DFT results

NiZn2Al (space group P63/mmc) by DFT-r2SCAN -> CIELAB lightness L* 74, a* (CIELAB colour) 3, CIELAB b* (+ yellow, − blue) -9, CIELAB chroma 10